hexagonal ordered Sc2In0.5Al0.5 (P-6m2)
functional: DFT-PBEsol
resistivity times mean free path, ρλ (in the basal plane): 18.96 10⁻¹⁶ Ω m²
resistivity times mean free path, ρλ (along c): 8.536 10⁻¹⁶ Ω m²
Poisson's ratio (Hill average): 0.246
longitudinal speed of sound in a polycrystal: 5.681 km/s
transverse speed of sound in a polycrystal: 3.296 km/s
elastic Debye temperature: 391.6 K

hexagonal NiCuAl2 (P-6m2)
functional: SOGGA11
resistivity times mean free path, ρλ (in the basal plane): 10.70 10⁻¹⁶ Ω m²
resistivity times mean free path, ρλ (along c): 10.16 10⁻¹⁶ Ω m²

tetragonal Au3In (I4/mmm)
functional: DFT-PBEsol
resistivity times mean free path, ρλ (in the basal plane): 9.662 10⁻¹⁶ Ω m²
resistivity times mean free path, ρλ (along c): 12.70 10⁻¹⁶ Ω m²

tetragonal Pt2CdCu (P4/mmm)
functional: DFT-r2SCAN
resistivity times mean free path, ρλ (in the basal plane): 8.694 10⁻¹⁶ Ω m²
resistivity times mean free path, ρλ (along c): 12.19 10⁻¹⁶ Ω m²

tetragonal Hf2VPt (P4/mmm)
functional: DFT-PBEsol
resistivity times mean free path, ρλ (in the basal plane): 7.370 10⁻¹⁶ Ω m²
resistivity times mean free path, ρλ (along c): 12.05 10⁻¹⁶ Ω m²

rhombohedral Au2GaSb (R3m)
functional: DFT-PBEsol
resistivity times mean free path, ρλ (in the basal plane): 10.14 10⁻¹⁶ Ω m²
resistivity times mean free path, ρλ (along c): 11.05 10⁻¹⁶ Ω m²

rhombohedral Hf2CSb (R-3m), in the Ti2CSb lattice
functional: DFT-PBEsol
resistivity times mean free path, ρλ (in the basal plane): 8.227 10⁻¹⁶ Ω m²
resistivity times mean free path, ρλ (along c): 17.44 10⁻¹⁶ Ω m²

rhombohedral AuAg (R-3m)
functional: DFT-PBEsol
resistivity times mean free path, ρλ (in the basal plane): 8.204 10⁻¹⁶ Ω m²
resistivity times mean free path, ρλ (along c): 9.521 10⁻¹⁶ Ω m²

rhombohedral YPdSi2 (R-3m)
functional: DFT-r2SCAN
resistivity times mean free path, ρλ (in the basal plane): 14.72 10⁻¹⁶ Ω m²
resistivity times mean free path, ρλ (along c): 16.82 10⁻¹⁶ Ω m²

tetragonal SrCuIrGe2 (I-4m2)
functional: DFT-PBEsol
resistivity times mean free path, ρλ (in the basal plane): 12.53 10⁻¹⁶ Ω m²
resistivity times mean free path, ρλ (along c): 14.40 10⁻¹⁶ Ω m²
Poisson's ratio (Hill average): 0.319
longitudinal speed of sound in a polycrystal: 3.998 km/s
transverse speed of sound in a polycrystal: 2.062 km/s
elastic Debye temperature: 259.9 K

tetragonal ordered BaZn0.5Cd0.5 (P4/mmm), in the Ba2ZnIn lattice
functional: DFT-r2SCAN
resistivity times mean free path, ρλ (in the basal plane): 15.97 10⁻¹⁶ Ω m²
resistivity times mean free path, ρλ (along c): 15.27 10⁻¹⁶ Ω m²

tetragonal MgZr2Cu (P4mm)
functional: DFT-r2SCAN
resistivity times mean free path, ρλ (in the basal plane): 17.17 10⁻¹⁶ Ω m²
resistivity times mean free path, ρλ (along c): 19.47 10⁻¹⁶ Ω m²

cubic Na (Im-3m), -1.5% biaxial strain parallel to (111)
functional: DFT-r2SCAN
resistivity times mean free path, ρλ (in the basal plane): 14.13 10⁻¹⁶ Ω m²
resistivity times mean free path, ρλ (along c): 14.16 10⁻¹⁶ Ω m²
mean in-plane stress, positive in tension: -0.215 GPa

rocksalt CdSe, -1% biaxial strain parallel to (001)
functional: DFT-PBEsol
resistivity times mean free path, ρλ (in the basal plane): 38.52 10⁻¹⁶ Ω m²
energy relative to the unstrained cell: 1.808 meV/atom
mean in-plane stress, positive in tension: -1.398 GPa

tetragonal YScAg2 (P4/mmm), in the YScCu2 lattice
functional: r2SCAN+D3(BJ)
resistivity times mean free path, ρλ (in the basal plane): 10.01 10⁻¹⁶ Ω m²
resistivity times mean free path, ρλ (along c): 13.10 10⁻¹⁶ Ω m²

tetragonal SrLa2Cu (P4mm), in the SrLa2Ag lattice
functional: DFT-PBEsol
resistivity times mean free path, ρλ (in the basal plane): 15.99 10⁻¹⁶ Ω m²
resistivity times mean free path, ρλ (along c): 27.64 10⁻¹⁶ Ω m²

fcc Au, +3% biaxial strain parallel to (111)
functional: DFT-r2SCAN
resistivity times mean free path, ρλ (in the basal plane): 8.715 10⁻¹⁶ Ω m²
resistivity times mean free path, ρλ (along c): 8.403 10⁻¹⁶ Ω m²
mean in-plane stress, positive in tension: 2.884 GPa

tetragonal HfAgSn2 (P4/mmm)
functional: DFT-r2SCAN
resistivity times mean free path, ρλ (in the basal plane): 11.73 10⁻¹⁶ Ω m²
resistivity times mean free path, ρλ (along c): 13.35 10⁻¹⁶ Ω m²

tetragonal Pd2CuIn (P4/mmm)
functional: DFT-r2SCAN
resistivity times mean free path, ρλ (in the basal plane): 21.78 10⁻¹⁶ Ω m²
resistivity times mean free path, ρλ (along c): 12.00 10⁻¹⁶ Ω m²

NbPdSi (P63/mmc)
functional: DFT-PBEsol
resistivity times mean free path, ρλ (in the basal plane): 17.77 10⁻¹⁶ Ω m²
resistivity times mean free path, ρλ (along c): 14.19 10⁻¹⁶ Ω m²
Poisson's ratio (Hill average): 0.343
longitudinal speed of sound in a polycrystal: 5.989 km/s
transverse speed of sound in a polycrystal: 2.929 km/s
elastic Debye temperature: 397.7 K

tetragonal Y2AgGa (P4/mmm), in the Y2CuGa lattice
functional: DFT-r2SCAN
resistivity times mean free path, ρλ (in the basal plane): 16.63 10⁻¹⁶ Ω m²
resistivity times mean free path, ρλ (along c): 16.46 10⁻¹⁶ Ω m²

tetragonal CaRu2BGe2 (P4/mmm)
functional: DFT-PBEsol
resistivity times mean free path, ρλ (in the basal plane): 18.61 10⁻¹⁶ Ω m²
resistivity times mean free path, ρλ (along c): 15.67 10⁻¹⁶ Ω m²
Poisson's ratio (Hill average): 0.257
longitudinal speed of sound in a polycrystal: 6.088 km/s
transverse speed of sound in a polycrystal: 3.482 km/s
elastic Debye temperature: 461.5 K

tetragonal YLaRu2Sn2 (P4mm)
functional: DFT-PBEsol
resistivity times mean free path, ρλ (in the basal plane): 18.83 10⁻¹⁶ Ω m²
resistivity times mean free path, ρλ (along c): 27.87 10⁻¹⁶ Ω m²
Poisson's ratio (Hill average): 0.318
longitudinal speed of sound in a polycrystal: 3.987 km/s
transverse speed of sound in a polycrystal: 2.058 km/s
elastic Debye temperature: 240.1 K

rhombohedral Zr2AlN (R-3m), in the Ti2AlN lattice
functional: DFT-r2SCAN
resistivity times mean free path, ρλ (in the basal plane): 14.05 10⁻¹⁶ Ω m²
resistivity times mean free path, ρλ (along c): 16.00 10⁻¹⁶ Ω m²

hexagonal Ni3AuSn2 (P6/mmm), in the Ni3InSn2 lattice
functional: DFT-PBEsol
resistivity times mean free path, ρλ (in the basal plane): 20.37 10⁻¹⁶ Ω m²
resistivity times mean free path, ρλ (along c): 9.510 10⁻¹⁶ Ω m²

hexagonal BaLaGa4 (P6/mmm)
functional: DFT-PBEsol
resistivity times mean free path, ρλ (in the basal plane): 21.26 10⁻¹⁶ Ω m²
resistivity times mean free path, ρλ (along c): 325.2 10⁻¹⁶ Ω m²
Poisson's ratio (Hill average): 0.206
longitudinal speed of sound in a polycrystal: 4.223 km/s
transverse speed of sound in a polycrystal: 2.570 km/s
elastic Debye temperature: 287.8 K

Ba2SrNa (P4mm), on the lattice of Ba2SrCa
functional: DFT-PBEsol
resistivity times mean free path, ρλ (in the basal plane): 22.26 10⁻¹⁶ Ω m²
resistivity times mean free path, ρλ (along c): 41.66 10⁻¹⁶ Ω m²

tetragonal BaCaMg (P4/nmm)
functional: DFT-PBEsol
resistivity times mean free path, ρλ (in the basal plane): 17.99 10⁻¹⁶ Ω m²
resistivity times mean free path, ρλ (along c): 33.76 10⁻¹⁶ Ω m²
Poisson's ratio (Hill average): 0.243
longitudinal speed of sound in a polycrystal: 3.234 km/s
transverse speed of sound in a polycrystal: 1.884 km/s
elastic Debye temperature: 182.6 K

fluorite-type PtGa2 (Fm-3m), ε = +2% along [001], all other strain components zero
functional: DFT-r2SCAN
resistivity times mean free path, ρλ (in the basal plane): 8.408 10⁻¹⁶ Ω m²
resistivity times mean free path, ρλ (along c): 7.827 10⁻¹⁶ Ω m²
energy relative to the unstrained cell: 3.166 meV/atom
uniaxial stress, positive in tension: 2.903 GPa

MgScPt (I4mm)
functional: r2SCAN+rVV10
resistivity times mean free path, ρλ (in the basal plane): 15.94 10⁻¹⁶ Ω m²
resistivity times mean free path, ρλ (along c): 44.43 10⁻¹⁶ Ω m²

rhombohedral AuSn2 (R-3m)
functional: DFT-PBEsol
resistivity times mean free path, ρλ (in the basal plane): 9.578 10⁻¹⁶ Ω m²
resistivity times mean free path, ρλ (along c): 11.75 10⁻¹⁶ Ω m²

tetragonal YPdAlSi2 (I-4m2)
functional: DFT-PBEsol
resistivity times mean free path, ρλ (in the basal plane): 25.27 10⁻¹⁶ Ω m²
resistivity times mean free path, ρλ (along c): 16.77 10⁻¹⁶ Ω m²
Poisson's ratio (Hill average): 0.319
longitudinal speed of sound in a polycrystal: 5.893 km/s
transverse speed of sound in a polycrystal: 3.035 km/s
elastic Debye temperature: 396.1 K